Simulation summary

BaPbSnO4 [Cmcm] / r2SCAN / harmonic mean of the directional hole effective masses: 1.092 mₑ
Al5As4P [No. 119] / r2SCAN / harmonic mean of the directional hole effective masses: 0.287 mₑ